orthorhombic CaCuScSeS2 (Cmcm, No. 63) by r²SCAN → hole polaron mass 1.2 m_e
cubic Sc4IrAl (F-43m, No. 216), recoil-free γ-ray resonance absorption by iridium-193 by r²SCAN → quadrupole splitting (Ir) 4.63 mm/s, field gradient Vzz (Ir) 30.0 ×10²¹ V/m², field gradient's asymmetry (Ir) 0.00
La2Rh4AuAs3 (P-4m2) by r²SCAN → quadrupole coupling size (Au) 44.9 MHz, highest NQR line (Au) 22.5 MHz
trigonal CrTi3S6 (P-31c, No. 163) by r2SCAN + spin-orbit coupling → orbital moments (spins along c, Cr) -0.015 μB, orbital moments (spins along [1 −1 0], Cr) -0.013 μB
trigonal Bi4SnS7 (P-3m1, No. 164), p-type carriers by HSE06 + spin-orbit coupling → highest power factor over relaxation time (300 K) 21 ×10¹⁰ W/(m K² s), highest power factor over relaxation time (600 K) 25 ×10¹⁰ W/(m K² s), highest power factor over relaxation time (900 K) 23 ×10¹⁰ W/(m K² s)
cadmoselite (CdSe), Gd on the Cd site, at the chemical potential limit most favorable to the defect by r2SCAN+rVV10 with HSE06 band edges (remark: further charges may be stable) → formation energy with Fermi level at valence band top (charge +1) -0.35 eV, formation energy with Fermi level at valence band top (charge 0) 1.21 eV
monoclinic YAl3N4 (Cm, No. 8), Mn on the Y site, at the chemical potential limit most favorable to the defect by r2SCAN with HSE06 band edges (remark: Its formation energy is below zero at every Fermi level, so either the crystal takes up this defect in bulk, or a competing phase that would limit it isn't listed) → formation energy with Fermi level in mid gap -0.99 eV
CaCrAlO4 (Pnma, No. 62), substitutionally disordered alloy by r2SCAN+U → mixing energy 1.8 meV/atom, interaction parameter 0.025 eV per shared site, net spin moment 0.00 μB/atom
rhombohedral Sr7Hf(BO3)6 (R-3, No. 148), Nb on the Hf site by r2SCAN with HSE06 band edges → zero phonon line (hole capture at charge 0) 3.51 eV, relaxation energy (hole capture at charge 0) 1.28 eV, mean phonon energy (hole capture at charge 0) 84 meV, emission peak if radiative (hole capture at charge 0) 2.23 eV, emission width at 300 K (hole capture at charge 0) 0.80 eV
monoclinic Mg2ZnS3 (Cc, No. 9) by r²SCAN → rms displacement at 298 K (S, a) 0.100 Å, rms displacement at 298 K (S, b) 0.099 Å, rms displacement at 298 K (S, c) 0.100 Å
cubic Cs2KZnF6 (Fm-3m, No. 225) by HSE06 → sizes of the largest moments within atomic spheres (Zn) 0.30 μB, sizes of the largest moments within atomic spheres (F) 0.12 μB
orthorhombic Ca2BiVO6 (Cmc2_1, No. 36), Si on the vanadium site, at the chemical potential limit most favorable to the defect by r2SCAN with HSE06 band edges (remark: further charges may be stable) → formation energy with Fermi level at valence band top (charge 0) 1.18 eV, formation energy with Fermi level at valence band top (charge -1) 1.94 eV
rhombohedral Ca2BiHfO6 (R3, No. 146) by r²SCAN → rms displacement at 298 K (Ca, c) 0.087 Å, rms displacement at 298 K (Ca, perpendicular to c) 0.078 Å, rms displacement at 298 K (Bi, c) 0.067 Å, rms displacement at 298 K (Bi, perpendicular to c) 0.064 Å, rms displacement at 298 K (Hf, c) 0.064 Å, rms displacement at 298 K (Hf, perpendicular to c) 0.061 Å
Bi2Se3/GeSe van der Waals heterostructure by r2SCAN+rVV10 with HSE06 band edges (remark: unreliable, as it has next to no gap) → electron barrier from the lower sheet into the upper -2.210 eV
orthorhombic CaIrZnAl (Cmc2_1, No. 36) by r²SCAN → field gradient Vzz (Ir) -4.97 ×10²¹ V/m², field gradient's asymmetry (Ir) 0.55
Ti3Mn2Fe (P4/mmm) by r2SCAN + spin-orbit coupling → orbital moments (spins along c, Mn) 0.011 μB, orbital moments (spins along c, Fe) 0.030 μB, orbital moments (spins along a, Mn) 0.011 μB, orbital moments (spins along a, Fe) 0.030 μB
tetragonal Sr2AuGe (P4/mmm, No. 123), recoil-free γ-ray resonance absorption by gold-197 by r²SCAN → quadrupole splitting (Au) 0.11 mm/s, field gradient Vzz (Au) 1.02 ×10²¹ V/m², field gradient's asymmetry (Au) 0.00
orthorhombic Sr2LaWN4 (Pmn2_1, No. 31) by r²SCAN → formation energy -1.15 eV/atom
monoclinic TaVO4 (C2/m, No. 12) by r2SCAN + spin-orbit coupling → orbital moments (spins along [−0.32 −0.21 1], Ta) -0.005 μB, orbital moments (spins along [−0.32 −0.21 1], V) -0.042 μB, orbital moments (spins along [−0.02 1 0.03], Ta) -0.006 μB, orbital moments (spins along [−0.02 1 0.03], V) -0.048 μB
LaCr(AsO4)2 (P-3m1) by r2SCAN + spin-orbit coupling → magnetic anisotropy constant 0.0078 MJ/m³, magnetic anisotropy energy 0.0082 meV per magnetic atom
tetragonal Mn2Co4Sn2C (I4/mmm, No. 139) by r2SCAN + spin-orbit coupling → magnetic anisotropy constant 0.16 MJ/m³, magnetic anisotropy energy 0.019 meV per magnetic atom
orthorhombic Ca2VO4 (Pbam, No. 55) by r2SCAN+U → mean field temperature 49 K, Curie Weiss temperature 49 K
orthorhombic Sr3AlP3 (Cmce, No. 64) by r2SCAN+rVV10 and r2SCAN → hole polaron mass 1.6 m_e
rhombohedral Cr3N2 (R-3c, No. 167) by r2SCAN + spin-orbit coupling → magnetic anisotropy constant 0.15 MJ/m³, magnetic anisotropy energy 0.015 meV per magnetic atom, magnetic anisotropy field 0.72 T, magnetic hardness parameter 0.84, bound on the energy product 51 kJ/m³
monoclinic MgIn3Sn (P2_1/c, No. 14) by r²SCAN → energy above hull 78 meV/atom
tetragonal Sc2Sb (P4/nmm, No. 129) by r²SCAN → spin wave stiffness 492 meV Å², exchange stiffness 1.2 pJ/m
hexagonal Ni2Pd6Ag (P-6m2, No. 187) by r²SCAN → states at the Fermi level 0.65 per eV per atom
rhombohedral BiSb2Te4 (R-3m, No. 166) by r2SCAN+rVV10 → width of hyperbolic range 0.03 eV
Na2MnI5 (Cm) by r²SCAN → Curie Weiss temperature 14 K
orthorhombic La3RuAu (Pnma, No. 62) by r²SCAN → field gradient Vzz (Au) -22.5 ×10²¹ V/m², field gradient's asymmetry (Au) 0.53
monoclinic Co2PdNb4Se12 (C2/m, No. 12), p-type carriers by r2SCAN + spin-orbit coupling (remark: The undoped crystal's own electrons and holes change the coefficient by 10 μV/K or more up to 10²⁰ per cm³ at 300 K, up to 10²¹ at 600 K and up to 10²¹ at 900 K, and the second set's often at heavier doping and lower temperature too. Those values, of which some even have their sign reversed, hang on the overlap, and on giving electrons and holes the same relaxation time. r2SCAN can close a real gap) → Seebeck coefficient at 300 K (doping 1e+20 per cm³) -5 μV/K
Sn2O(CN2) (Pccn), Mn on Sn's site, in equilibrium with the phases into which the crystal would decompose by r2SCAN with HSE06 band edges → formation energy with Fermi level in mid gap 0.86 eV